crystal	space group	method	result
Zn4S3Se	Pmm2	r2SCAN meta-GGA	lattice constant a 3.860 Å; cell length b 7.724 Å; c lattice constant 5.452 Å; density ρ 4.461 g/cm³; mean NN distance 2.347 Å
Ca1 Se3 Sn2	P-3m1, trigonal	TASK	m_h* (harmonic average over directions) 0.173 mₑ
Mo10 Ta1 Ti1	P-1, triclinic	SOGGA	D(E) averaged from about 0.4 eV below to about 0.4 eV above E_F 0.546 states/eV per atom
TaNbWRu3	Pm	SG4	cell volume per atom 15.2 Å3/atom